{"compound": "NiAl", "space_group": "Pm-3m", "system": "F off-centre on a vacant Ni site, CsCl type structure, 108-site supercell", "method": "r2SCAN", "remark": "not checked against measurements", "stabilisation energy relative to off-centre F on a vacant Al site, host chemical potentials lowered equally from the elemental references [eV]": 1.90, "site preference energy (by which it's more stable than interstitial F, with the chemical potentials of the host's elements equally far below the pure elements') [eV]": 1.59}